formula  system  theory  remark  energy of the transition state less that on the clean surface, both relative to the gas [eV]
the reaction Mo(CH2CHCH2)Cp(CO)2* → Mo(cyclo[CCHCHCHCH])(CH2CHCH2)(CO)2* + H* on Mo(110) precovered with 11.4 O per nm²  1.75 nm² cell  optB88-vdW//rev-vdW-DF2  the same calculation in rev-vdW-DF2 missed its lab check on clean surfaces' barriers; the layer has a lower arrangement that the search missed; the layer rearranges into a higher form than its reference, and a lower one may exist; it binds differently on the clean surface  4.28